DFT results

compound; system; functional; remark; result; observed
HfO2 (amorphous, 6.7 surface OH per nm²); B atom (bonded to 3 Cl, and to O of the surface) of intact adsorbed BCl3, surface coverage 0.84 nm⁻²; r2SCAN+rVV10; "one small patch, and a learned potential made the glass; a bond of the surface opens"; "minimum B–Cl bond length 1.85 angstrom; length of the longest boron–chlorine bond 1.97 angstrom; r(B_ads–O_surf) 1.40 angstrom; height along the surface normal, measured from the adsorbate-free slab's topmost heavy atom -0.5 angstrom"; -
single Ni adatom at a type-A step edge (square microfacet) of Ru(0001); -; transition-state theory on PBEsol; the same calculation in r2SCAN+rVV10 missed its lab check on barriers; "periphery-diffusion hopping rate per path along the foot of the step at 25 °C 0.16 s⁻¹; periphery-diffusion hopping rate per path along the foot of the step at 100 °C 89 s⁻¹; periphery-diffusion hopping rate per path along the foot of the step at 250 °C 120000 s⁻¹; periphery-diffusion hopping rate per path along the foot of the step at 400 °C 6.3e+06 s⁻¹"; -
wz-ZnO:Mg (25 at.% of cations) with Mg in unbroken [0001] columns; Zn36Mg12O48 supercell, zero stress, monodomain; r2SCAN+rVV10; not checked against measurements; "elastic stiffness C11 209 GPa; elastic stiffness C12 126 GPa; elastic stiffness C13 112 GPa; elastic stiffness C33 205 GPa; elastic stiffness C44 41 GPa"; -
non-crystalline In–Ga–Zn oxide with [In]:[Ga]:[Zn] = 1:3:2; "In atom (bonded to 6 O; 3.61 Å from the defect) at an O vacancy holding two H (charge +2; as one H on metal and a hydroxyl; the missing O was bonded to 2 In, 1 Ga and 1 Zn; nearest metals Ga at 1.7 Å, In at 2.2 Å, Zn at 2.6 Å, In at 2.7 Å and Ga at 3.7 Å)"; HSE06 on r2SCAN geometries; "such values missed their lab check, which had only other elements; a learned potential made the glass"; ¹¹⁵In C_Q 243 MHz; -
B3 aluminum antimonide; C_Sb, q = -1, without phonon-carrier scattering; r2SCAN + T-matrix and Boltzmann transport; "this method missed its lab check on dopants that give free carriers; the defect's scattering is probably a little low"; "lattice heat conductivity for 1 × 10¹⁷ defects per cubic centimetre at 300 K 62.5 W/mK; k_L (300 K, defect conc. 1e18 cm⁻³) 60.1 W/mK; lattice thermal conductivity at 300 K for a defect concentration of 1 × 10¹⁹ cm⁻³ 47.3 W/mK; lattice contribution to the thermal conductivity at 300 K with 1 × 10²⁰ defects per cm³ 24.5 W/mK; lattice thermal conductivity κ_L (300 K, 1e21 defects/cm³) 9.23 W/mK"; -
zinc-blende GeSi; (H_i–B_Ge) defect complex, an ordered alloy, charge -1, spin 1/2, about C3v symmetry, nucleus: Ge with 4 Si at 2.40 to 2.41 Å, 5.87 Å from the atom with the most spin, mean of 3 alike; DD-PBE0 on HSE06 geometries; "this charge is never the stable one; probably depends on the cell's size; the isotropic part lacks core polarization"; "isotropic hyperfine coupling A_iso of the ⁷³Ge nucleus -21.9 MHz; ⁷³Ge axial hyperfine parameter b (defined by A∥ = a + 2b) -0.45 MHz"; -
gas-phase ion-pair formation e⁻ + Co(NMe2) → Co⁺ + NMe2⁻ + e⁻; -; B2GP-PLYP-D3(BJ)//ωB97X-D3(BJ); "not checked against measurements; a ground state's spin is unsure"; minimum energy thermochemically required for the reaction at 0 K 8.79 eV; -
SiCl(CH3)3_ads on copper (111); -; detailed balance with unit sticking on r2SCAN+rVV10//rev-vdW-DF2; the same calculation in rev-vdW-DF2 missed its lab check on binding energies; "base-10 logarithm of the desorption rate constant in s⁻¹ at 200 °C 9.9; base-10 logarithm of the desorption rate constant in s⁻¹ at 300 °C 10.8; base-10 logarithm of the desorption rate constant in s⁻¹ at 400 °C 11.5"; -
amorphous MoO3 with an OH density of 4.1 nm⁻², as a model of native Mo oxide; reaction O-H* + Ru(acac)3 → O-Ru(acac)2* + Hacac (Ru(acac)3 = tris(acetylacetonato)ruthenium), slab cell with a surface area of 1.46 nm²; HSE06-D3(BJ)//r2SCAN+rVV10; "r2SCAN+rVV10 missed its lab check on barriers; an electron probably moves on adsorption; from a constrained structure, not a true saddle; one patch of a glass that a learned potential made; the adsorbed molecule is an ion"; activation barrier from the adsorbed state 1.42 eV; -
hcp Ru(0001) / 2.4 O atoms per nm² / CsCl-type NiAl(110) junction; lowest layer listed first, 13 and 7 surface cells matched, strain within 1.1%, close-packed rows parallel; r2SCAN + Landauer transport; "this method missed its lab check on sharp joins of pure metals; an idealized interface; a lower structure may exist"; "resistance-area product 1.34 fΩ m²; 1 − T̄ for electrons incident from the lower Ru (T̄ = mean transmission probability) 72.1 %; averaged electron reflection probability from the overlying NiAl side 54.1 %; Landauer conductance per unit cross-sectional area 0.4718 ×10¹⁵ S/m²"; -
free pair of neutral cesium and lanthanum atoms; lowest-energy spin-unrestricted solution found; scalar-relativistic ωB97M-V; unlike r2SCAN's; "N↑ − N↓ at 0.35 Å separation 2; N↑ − N↓ at 0.45 Å separation 0.00; N↑ − N↓ at 0.7 Å separation 2; N↑ − N↓ at 1.3 Å separation 2; N↑ − N↓ at 1.6 Å separation 2; N↑ − N↓ at 1.8 Å separation 2"; -
m-ZrO2 (001) slab in vacuum (P21/c, 6 cation layers); 2 O_ads (peroxide)/27 Å² on each face; PBEsol on r2SCAN+rVV10 geometries; not checked against measurements; "surface energy (mean of both faces, relative to the crystal and free O2 at 0 K) 1.72 J m⁻²; energy with respect to the bulk monoclinic (P21/c) phase and isolated O2 at 0 K 480.9 meV per cation; peroxide formation energy per added O, referenced to the clean slab and O2 (negative = exothermic) 0.147 eV; absolute electrostatic potential energy difference between the vacuum regions on either side of the slab 0.00 eV"; -
dissociative electron capture by gaseous GeClI to give GeI⁻ and atomic chlorine; -; CCSD(T)//ωB97X-D3(BJ); not checked against measurements; minimum energy thermochemically required for the reaction at 0 K 2.36 eV; -
free pair of neutral barium and rhenium atoms; lowest-lying state found, measured from the free-atom dissociation limit; scalar-relativistic CCSD(T); not checked against measurements; "interaction energy at a separation of 0.4 Å 8790.6 eV; interaction energy at a separation of 0.8 Å 833.2 eV; interaction energy at a separation of 0.9 Å 516.2 eV; interaction energy at a separation of 1 Å 326.6 eV; interaction energy at a separation of 1.1 Å 208.3 eV"; -
gaseous InH(NEt2); name: (diethylamido)hydridoindium; ωB97M-V without VV10//ωB97X-D3(BJ); -; permanent dipole moment (PDM) 0.83 D; -
Si(nPr)(OMe)3 adsorbed on dried amorphous SiO2, with strained, exposed Si and 1.4 free OH per nm²; coverage 0.69 per nm², intact; ωB97M-V//r2SCAN+rVV10; "the same calculation in r2SCAN+rVV10 missed its lab check; one small patch, and a learned potential made the glass; the surface is metastable, as it has a lower form"; adsorbate binding energy E_b (more negative = stronger binding) -2.14 eV; -
an isolated pair of neutral Li and Cl atoms; lowest electronic state found, relative to the separate atoms; scalar-relativistic PBE0; not checked against measurements; "interaction energy at a separation of 0.25 Å 856.4 eV; interaction energy at a separation of 0.3 Å 597.6 eV; interaction energy at a separation of 0.35 Å 424.9 eV; interaction energy at a separation of 0.4 Å 306.4 eV; interaction energy at a separation of 0.45 Å 224.2 eV; interaction energy at a separation of 0.5 Å 166.7 eV"; -
zinc-blende cadmium sulphide; Na_i; DD-RSH-CAM + a hydrogenic model with r2SCAN's band mass; "a lower state may be missing; this method missed its lab check"; "charge-state transition level (+/0) referenced to the VBM 2.65 eV; charge-state transition level (+/0) under the CBM 0.03 eV"; CdS (P63mc): defect level below the conduction band 31.5 meV (for Na, donor, interstitial)
single Na adatom on free-standing monolayer h-BN containing a B monovacancy with its 3 edge atoms substituted by O; saddle-point geometry for through-sheet diffusion; r2SCAN+rVV10; -; ΔE_def(sheet) 2.77 eV; -
clean (110) surface of tungsten; "C atom (in CH3; bonded to 3 H, and to 3 W of the surface; one of 2 alike) of reacted GaMe3 (split into CH3Ga (on W) and 2 × CH3 (on W)), surface coverage 0.88 nm⁻²"; r2SCAN ΔSCF on r2SCAN+rVV10 geometries; "its lab check passed, but had no case like this; other products may be lower"; C 1s core-level binding energy (CLBE, Fermi-level reference, aligned to one measured peak) 284.37 eV; -
bare TiN(100); "MoOCl4 adsorbed on a full inhibitor layer of bis(dimethylamino)dimethylsilane (bound by SiMe2(NMe2)2 → SiC4H12N* + C2H6N*; 1.1 per nm²), less one molecule per cell,, 1.78 nm² cell"; r2SCAN+rVV10; its electronic state is in doubt; "nearest-neighbor distance from the molecule's Cl to surface Ti 2.43 angstrom; nearest-neighbor distance from the molecule's O to surface Ti 1.77 angstrom; z-position of the precursor Mo relative to the top heavy atom of the undisturbed layer -0.7 angstrom; Bader net charge of the adsorbate -1.89 e"; -
aqueous cleavage of the Hf-O bond of Hf(OH)3-OZr(OH)3 (a cluster model of doped or mixed HfO2) by F⁻; 1 M etchant, 3 more waters treated explicitly, bond from the metal to the incoming group forms first; ωB97M-V/SMD//B3LYP-D4; "this method missed its lab check; includes the metal's uptake of water; the metal may hold too few waters; forms with a further bridge, which can be much lower, were left out"; ΔE_elec of the product complex vs. separated reactants -150.6 kJ mol⁻¹; -
gas-phase electron-impact dissociative ionization e + MnH(CO)4 → Mn(CO)4⁺ + H + 2e; -; r2SCAN-D4//ωB97X-D3(BJ); "not checked against measurements; a ground state's spin is unsure"; minimum energy thermochemically required for the reaction at 0 K 10.62 eV; -
Sc-doped monoclinic ZrO2 (P21/c) with Sc on 6.25% of cation sites and charge-compensating vacancies on 1.56% of O sites; epitaxial constraint: polar phase (111), biaxial strain +2%, orientation of lowest energy for this phase, 1 SQS, Zr30Sc2O63; PBEsol; not checked against measurements; "direction-averaged clamped-strain static permittivity 21.8; static ε^S_33 in the film frame, long axis at ~55° and twofold axis at ~55° to the film normal, normal within the obtuse monoclinic angle 22.4; mean high-frequency relative permittivity 5.42; smallest principal component of the clamped static dielectric tensor 18.5; median principal value of the static relative permittivity tensor, constant strain 23.1; largest principal static dielectric constant at fixed strain 23.7"; -
an O dangling bond (backed by two Hf) with added H near the interface of amorphous HfO2 on monolayer WSe2; 1.4 Å into the amorphous HfO2 from interface 2; r2SCAN+rVV10; "one site in one model; a lower structure may be missing; not checked against measurements"; "binding energy (positive if bound) relative to interstitial H 5.3 Å into the amorphous HfO2 (Fermi level at the VBM of monolayer WSe2) 1.22 eV; binding energy (positive if bound) relative to interstitial H 5.3 Å into the amorphous HfO2 (Fermi level at mid-gap of monolayer WSe2) 1.22 eV; binding energy (positive if bound) relative to interstitial H 5.3 Å into the amorphous HfO2 (Fermi level at the CBM of monolayer WSe2) 0.97 eV"; -
gas-phase dissociative electron attachment e⁻ + OMCTS → C8H23O4Si4 (SMILES [CH2][Si]1(C)O[Si](C)(C)O[Si](C)(C)O[Si](C)(C)O1) + H⁻; parent molecule: octamethylcyclotetrasiloxane; B2GP-PLYP-D3(BJ)//ωB97X-D3(BJ); not checked against measurements; minimum energy thermochemically required for the reaction at 0 K 3.74 eV; -
gas-phase reaction Al(Me-amd)(CH3)2 → Al(CH3NC(CH2)NCH3)(CH3) + CH4; Me-amd: N,N'-dimethylacetamidinate; rev-vdW-DF2//PBE0-D3(BJ); the same calculation in ωB97M-V missed its lab check on main-group barriers; ΔH‡(298 K), single step 225.9 kJ mol⁻¹; -
a free-standing (10-10) film of 8 cation layers cut from α (corundum, R-3c) Al2O3; indexed on a 4.8 × 4.8 × 13.0 Å cell, 2×1 cell, bare, doped with 2 Mg for Al and 1 O vacancy per 123 Å² cell, dopants in the middle layers; PBEsol on r2SCAN+rVV10 geometries; not checked against measurements; "solution energy (taking up rock-salt MgO and giving off corundum) 0.715 eV per Mg; magnitude of the doping-induced change in the vacuum-level step 0.08 eV"; -
Rh–CH3C(O)CHC(CH2)O bond cleavage in Rh(CH3C(O)CHC(CH2)O)(C2H4)2*, yielding Rh(C2H4)2* and CH3C(O)CHC(CH2)O*, on Rh(111); -; optB88-vdW//rev-vdW-DF2; this method puts whole depositions too far uphill; Δ_rE for separately adsorbed species 0.04 eV; -
Si DB with Si_2O backbonding near the interface of HfO2/SiO2/Si(001); 0.6 Å into the Si from interface 1, the upper (001) face of Si against SiO2, total charge 0, reaction: Si-H + HCl → Si-Cl + H2; r2SCAN+rVV10; "one path at one site in one model; the products have a lower arrangement; not checked against measurements"; E_FS relative to isolated neutral passivated site + HCl(g) -0.35 eV; -
[Ge(C2H2O3)(OH)2(H2O)] in aqueous solution; "trigonal bipyramidal, singlet, ligand bound by 1 alcohol O and 1 carboxyl O; ligand, in any protonation state: glycolate"; ωB97M-V/SMD//B3LYP-D4 with no outer waters; -; "HOMO level -10.377 eV; E_LUMO (possibly a diffuse state) 0.515 eV; solvation free energy (continuum model) -168.1 kJ mol⁻¹; dipole magnitude 15.98 D"; -
the gas-phase dissociative ionization e⁻ + Mo(C2H4)(CO)5 → Mo(C2H4)(CO)4⁺ + CO + 2 e⁻; -; B2GP-PLYP-D3(BJ)//ωB97X-D3(BJ); not checked against measurements; minimum energy thermochemically required for the reaction at 0 K 9.45 eV; -